## A-lanthanum oxide, N_O center, net magnetization 0 μB (q = +5), 1 μB (q = +4)
HSE06 hybrid DFT results
remark: an unsure charge correction; such values missed their lab check
PL FWHM (0 K, electron capture, initial charge +5): 0.53 eV

## reaction IrCp(CO)2(g) + 9/5 N2H4(g) → Ir(s) + 18/5 HCN(g) + 2 CO(g) + 3/2 H2(g) + 7/5 CH4(g)
r2SCAN+rVV10//rev-vdW-DF2 results
remark: this method missed its lab check, putting depositions too far uphill
E_elec(products) − E_elec(reactants): 3.74 eV
reaction free energy at 200 °C with each gas at 1 bar: -1.06 eV
reaction free energy at 300 °C with each gas at 1 bar: -1.89 eV
reaction free energy at 400 °C with each gas at 1 bar: -2.72 eV

## amorphous Y2Si2O7, reaction Si-O + NH3 → Si-NH2 + H-O of one molecule with one Si-O bond, at one 1.64 Å bond picked as typical, with the attacked Si bonded to 4 O, and the leaving O to 1 Si and 2 Y at angles of 121° and 128° to the bond
r2SCAN+rVV10 results
remark: this method missed its lab check on reaction energies; a learned potential made the glass; other bonds change too; the search is unsure in glasses with a metal
Gibbs energy of reaction ΔrG (25 °C, all partial pressures 1 bar): 1.79 eV
Gibbs energy of reaction ΔrG (400 °C, all partial pressures 1 bar): 2.45 eV
Gibbs energy of reaction ΔrG (900 °C, all partial pressures 1 bar): 3.28 eV

## monoclinic hafnium oxide, W_Hf-V_O complex, spin-1 defect with charge -2, at the oxygen site surrounded by 3 hafnium atoms at an average of 2.08 Å, symmetry close to C1
r2SCAN on HSE06 geometries results
remark: the ground state is unsure
total spin-up minus spin-down population of the Hf atoms: 0.26 electrons
total spin-up minus spin-down population of the O atoms: 0.48 electrons
total spin-up minus spin-down population of the W atoms: 1.26 electrons

## clean rutile TiO₂(110) surface, S atom (in SH; bonded to H, and to Ti of the surface; accepting an H bond from O) of the adsorbed product of the step H2S → SH* + H* (H2S dissociates at a bond to H), coverage = 0.87/nm2
HSE06 ΔSCF on r2SCAN+rVV10 geometries results
remark: its lab check passed, but had no case like this; the product may have lower forms
S 2p3/2 binding energy (referenced to the vacuum level of the adsorbate-free surface, calibrated to one measured line): 167.51 eV

## H/Ru(0001) (1 ML, fcc hollow), Ru atom (in a molecule with no bond to the surface; bonded to 10 C) of intact adsorbed Ru(EtCp)2, coverage = 0.99/nm2
r2SCAN ΔSCF on r2SCAN+rVV10 geometries results
remark: its lab check passed, but had no case like this; a charge-transfer final state, so the main line may lie higher; less sure for a transition metal in a compound
Ru 3d5/2 binding energy (referenced to the Fermi level, calibrated to one measured line): 279.89 eV
EB(Ru 3d5/2) − EB(substrate Ru 3d5/2): -0.10 eV
final-state term of ΔEB(Ru 3d5/2) relative to the substrate peak: 1.90 eV

## MoN (Pnma), Cl trapped at a vacancy of Mo, Cl next to 5 Mo and 6 N, host N displaced off the lattice sites
r2SCAN meta-GGA results
partial charge on chlorine from Bader analysis: -0.65 e
QTAIM atomic basin volume of Cl: 14.8 Å3

## TiB2 (P6/mmm), Cr migration by the vacancy mechanism, on Ti's site, paired with a vacancy of Ti
r2SCAN meta-GGA results
remark: this method missed its lab check; may not be converged with the cell's size
Q at fixed vacancy concentration: 5.43 eV

## a-InZnO (In:Zn = 1:2), O atom (bonded to 2 In and 2 Zn; 3.24 Å from the defect) at an O vacancy (charge +2; the missing O was bonded to 3 Zn; nearest metals Zn at 2.1 Å, Zn at 2.2 Å, Zn at 2.8 Å, Zn at 2.8 Å and Zn at 3.2 Å)
HSE06 on r2SCAN geometries results
remark: such values missed their lab check; a learned potential made the glass; the sign means little, as η is near 1
NQCC C_Q for ¹⁷O: 3.64 MHz

## amorphous Ga₂O₃, O atom (bonded to 3 Ga at 1.78 to 1.92 Å), melt-quench model no. 5, without defects
r2SCAN meta-GGA results
remark: such values missed their lab check; a learned potential made the glass
NQCC C_Q for ¹⁷O: 5.30 MHz
electric field gradient asymmetry parameter: 0.26

## Ni_ad on free-standing ML 2H-MoS₂ at 2% tensile biaxial strain
HSE06 hybrid DFT results
remark: a hybrid suits the metal reservoir poorly; not checked against measurements
E_form (neutral, fcc Ni reference): 1.41 eV

## protolytic cleavage of a ligand from PtF₆ by HN(CH₃)₂ yielding Pt(N(CH₃)₂)F₅ and HF in the gas phase
transition-state theory with Eckart tunneling on ωB97M-V//ωB97X-D3(BJ) results
remark: this method missed its lab check on rates; in ωB97M-V at 300 °C it's limited by collisions, so only an upper bound; needs a change of spin, so may be far slower; overstated, as the saddle lies below the reactants; strong spin-orbit coupling is left out
log10 of the reactive fraction of collisions (spin-triplet route, 100 °C, infinite-pressure limit): 0.0
log10 of the reactive fraction of collisions (spin-triplet route, 200 °C, infinite-pressure limit): 0.0
log10 of the reactive fraction of collisions (spin-triplet route, 300 °C, infinite-pressure limit): 0.0
log10 of the reactive fraction of collisions (spin-triplet route, 400 °C, infinite-pressure limit): 0.0

## diamond cubic silicon (Fd3̄m), Al_Si-Siᵢ complex, net magnetization 1 μB (q = +2), 0 μB (q = +1)
HSE06 hybrid DFT results
remark: it has rearranged away from the named sites; such values missed their lab check
reorganisation energy λ for q = +2, starting at the q = +1 equilibrium geometry: 0.01 eV
Huang–Rhys factor S for relaxation in charge state +2 from the geometry of charge state +1: 0.32
effective mode energy in charge state +2, one-dimensional +2/+1 configuration coordinate: 34 meV
reorganisation energy λ for q = +1, starting at the q = +2 equilibrium geometry: 0.01 eV
Huang–Rhys factor S for relaxation in charge state +1 from the geometry of charge state +2: 0.31
effective mode energy in charge state +1, one-dimensional +2/+1 configuration coordinate: 33 meV

## CH₂CH₂CH₂CH₂CHCH ring adsorbed on Al/Ru-terminated RuAl(110)
rev-vdW-DF2 results
closest C(ads)–Ru(surf) contact: 2.26 Å
closest H(ads)–Ru(surf) contact: 1.97 Å
max. C-C bond length (adsorbate): 1.53 Å
C–H bond length in the adsorbate: 1.14 Å

## alpha-cristobalite SiO₂ (101) surface, single silanol coverage 4.9 /nm², reaction O-Mn(EtCp)* + H2S → O-Mn(SH)* + EtCpH (co-reactant's ligand exchange; following O-H* + Mn(EtCp)2 → O-Mn(EtCp)* + EtCpH; the grafted Mn is bonded to one O and one OH of the surface), periodic surface cell, 1.63 nm²
transition-state theory on rev-vdW-DF2//r2SCAN+rVV10 results
remark: r2SCAN+rVV10 missed its lab check on barriers; the products lie above the transition state
log10 of the number of barrier crossings per second per free site from the gas at 1 Torr, 100 °C: 2.2
log10 of the number of barrier crossings per second per free site from the gas at 1 Torr, 200 °C: 2.2
log10 of the number of barrier crossings per second per free site from the gas at 1 Torr, 300 °C: 2.2
log10 of the number of barrier crossings per second per free site from the gas at 1 Torr, 400 °C: 2.2
log10(k/s⁻¹) from the adsorbed state at 100 °C: 6.5
log10(k/s⁻¹) from the adsorbed state at 200 °C: 7.6

## Ta2C (P-3m1), B trapped at a vacancy of C, B next to 6 Ta, including the vacancy's formation, B taken from α-rhombohedral B, removed C referred to the pure element
r2SCAN meta-GGA results
remark: not checked against measurements
dissolution energy neglecting zero-point vibrations: 0.60 eV

## amorphous In-Ga-Zn-O (In:Ga:Zn = 2:1:3), In atom (bonded to 5 O and 1 H; to 5 O without the defect; 2.20 Å from the defect) at an O vacancy with one H 3.6 Å away (charge -1; as H on metal; the missing O was bonded to 1 In, 2 Ga and 1 Zn; the metals nearest to the vacant site are Ga at 1.3 Å, In at 1.7 Å, Zn at 2.7 Å, Ga at 3.1 Å and Zn at 3.3 Å)
LAK on r2SCAN geometries results
remark: such values missed their lab check, which had only other elements; a learned potential made the glass; metals trap two of the electrons, and in HSE06 such forms are almost never as stable as charge +1
¹¹⁵In quadrupole coupling C_Q (eQV_zz/h): 165 MHz

## inward diffusion of S at the Mo(111) surface, 1.9 S atoms/nm², from its most stable site on the surface to that 2.15 to 4.3 Å deep
BEEF-vdW on rescaled rev-vdW-DF2 geometries results
remark: not checked against measurements; the saddle leads to a state with a displaced host atom
overall activation energy (no ZPE): 6.56 eV

## amorphous In-Ga oxide (In:Ga = 1:2), O atom (bonded to 1 In and 2 Ga; 3.30 Å from the defect) at an O vacancy (charge +2; the missing O was bonded to 1 In and 2 Ga; nearest metals Ga at 2.1 Å, Ga at 2.4 Å, Ga at 2.8 Å, In at 3.2 Å and Ga at 3.4 Å)
LAK on r2SCAN geometries results
remark: such values missed their lab check; a learned potential made the glass; includes a lasting rearrangement of the glass; the sign means little, as η is near 1
NQCC C_Q for ¹⁷O: 3.91 MHz

## NH₂/NH-terminated a-Si₃N₄, reconstructed, then dosed with HCl at 0.9 nm⁻², recoil ejection of Cl from the surface, outward normal impulse on the chlorine atom, bound to 1 surface silicon atom and recessed 0.42 Å from the highest atom, 1.16 nm² simulation cell at 0 K
PBEsol on r2SCAN geometries results
remark: not checked against measurements; a learned potential made the glass
unrelaxed binding energy of Cl (cost of removal as a neutral atom, all atoms fixed): 5.26 eV

## near-interface oxygen vacancy in the HfO₂/Ga-terminated GaAs(001) stack, 0.4 Å into the amorphous HfO2 from interface 2, the lower cation-terminated (001) face of GaAs against HfO2, at a site bonded to 2 Ga + 1 Hf
HSE06 hybrid DFT results
remark: one site in one model; one charge is only metastable; this method missed its lab check; includes rebonding
vertical CTL from q = -2 to q = -1 with respect to the GaAs VBM: 0.60 eV
E_rel (q: -2 → -1, after the vertical transition): 1.01 eV
ΔQ = (Σ mi ΔR_i²)^½ between charge states -1 and -2: 15.2 amu^½ Å

## layered hexagonal (held flat) AlN with Ga on 12.5% of the cation sites and La on 12.5% of the cation sites, stress-free, one quasi-random Al36Ga6La6N48 cell
DFT-LDA results
remark: not checked against measurements
relative energy (wurtzite phase = 0): 271.5 meV per formula unit

## germanium-I, C_Ge-V_Ge complex, at the measured lattice, charge -3, spin 1/2, about Cs symmetry, nucleus: Ge with 1 C at 1.99 Å and 3 Ge at 2.49 to 2.51 Å, 1.99 Å from the atom with the most spin, mean of 3 alike
r2SCAN on HSE06 geometries results
remark: the isotropic part lacks core polarization
⁷³Ge Fermi contact hyperfine interaction: 8.61 MHz
⁷³Ge dipolar hyperfine constant T (A∥ = a_iso + 2T): -0.59 MHz

## NH-terminated TiN(111) (1 ML of NH on the sites of the next N layer), O atom (bonded to O, and to Ti of the surface; one of 2 alike) of intact adsorbed O2, coverage = 1.08/nm2
RPBE ΔSCF on r2SCAN+rVV10 geometries results
remark: not checked against measurements; an idealized termination; a bond of the surface opens
XPS chemical shift of O 1s vs. O bonded to 2 H in H₂O(g) (adsorbate-free surface work function added): -6.51 eV

## isolated W adatom on W(110) with in-surface Cr at a concentration of 1/4 ML
RPBE results
remark: the same calculation in r2SCAN+rVV10 missed its lab check on metal adatoms; the slab's magnetism may be an artefact; the added element's arrangement is assumed
adatom adsorption energy, E_ads = E(slab+atom) − E(slab) − E(atom): -6.749 eV

## amorphous Ga-Zn oxide (Ga:Zn = 5:1), Ga atom (bonded to 4 O at 1.82 to 1.92 Å) (the 3rd highest in coupling of 3 such), defect-free, quenched sample 6
HSE06 on r2SCAN geometries results
remark: such values missed their lab check; a learned potential made the glass
⁷¹Ga quadrupole coupling constant (C_Q): -22.6 MHz

## zirconium nitride (Fm3̄m), bismuth diffusion by exchange with a vacancy, substituting for N, as a complex with a vacant N site
RPBE on r2SCAN geometries results
remark: the same calculation in r2SCAN missed its lab check
Q at fixed vacancy concentration: 2.55 eV

## a-InZnO (In:Zn = 5:1), In atom (bonded to 5 O; 3.97 Å from the defect) (the lower in coupling of 2 such) at an O vacancy holding one H (charge +1; as H on metal; the missing O was bonded to 3 In and 1 Zn; nearest metals In at 1.8 Å, In at 2.0 Å, Zn at 2.2 Å, In at 2.4 Å and In at 3.4 Å)
LAK on r2SCAN geometries results
remark: such values missed their lab check, which had only other elements; a learned potential made the glass; includes a lasting rearrangement of the glass
¹¹⁵In quadrupole coupling C_Q (eQV_zz/h): -188 MHz

## interstitial H in a stack of amorphous HfO2 between TiN(001) electrodes, 6.5 Å from the electrode's outer plane at interface 1, in the amorphous HfO2, 8.6×10¹³ per cm²
HSE06 hybrid DFT results
remark: one site in one model; includes a wider rearrangement of the stack; only one void was searched; not checked against measurements
formation energy at the metal gate Fermi level, chemical potential from H₂ molecules: -0.16 eV

## 4H-SiC (P63mc) with N on 0.781% of the Si sites (3.8×10²⁰ cm⁻³), periodic array of neutral dopants, site beside 4 C (quasi-cubic), at the undoped r2SCAN lattice, site symmetry m, no spin-orbit coupling
TASK on r2SCAN geometries results
remark: not checked against measurements; another form is close in energy, and other methods may prefer it
shift on doping of the fourth-lowest level into which the valence band edge splits (minority spin): 0.471 eV
spectral weight of the fourth-lowest level into which the valence band edge splits (minority spin): 13 %

## H-covered In0.5Ga0.5P(001)-2×2, band of the antisymmetric deformation of CH3 bonded to Zn (2 modes per cell) at the reacting site after the step Zn(CH3)2(g) + H* → ZnCH3* + CH4(g) (at a surface P atom; with one H on each dimer), 1.3 nm² cell
rev-vdW-DF2 results
remark: the product may have lower forms
intensity-weighted band centre (harmonic): 1397 cm-1

## yttrium substituting for hafnium near the interface of amorphous HfO₂ on amorphous InGaZn₄O₇, 5-coordinated site (all O) in amorphous HfO₂, 0.7 Å away from interface 1
HSE06 hybrid DFT results
remark: one site in one model
total spin magnetisation in charge state 0: 1 Bohr magnetons
Y–O bond length, the shortest bond of the Y atom, in charge state 0: 2.127 Å
q_IAO(Y), charge state 0: 1.18 e
largest atomic Hirshfeld spin population, on O, charge state 0: 0.68 Bohr magnetons